Crystal	Symmetry	Case	measured	Functional	Remark	Result
NbTaP₂	#7	-	-	DFT (PBE)	doubtful: it includes the strain energy of another functional's geometry	formation energy -0.99 eV per atom
Cu2Sb-type AlMnGe	-	-	saturation moment per atom = 0.567 μB (Cu2Sb type)	rev-vdW-DF2	-	net magnetic moment 0.63 μB per atom
(11-20) NbTaTiC₃ surface	#156	d_slab = 9.3 Å	-	DFT (LDA)	-	surface energy 3.89 J/m²
(0001) GaP surface	#166	d_slab = 6.4 Å	-	DFT (PBE)	-	mean distance to the nearest neighbour 2.277 Å; distance between the film's outermost nuclei 5.963 Å; shortest distance between two atoms 2.277 Å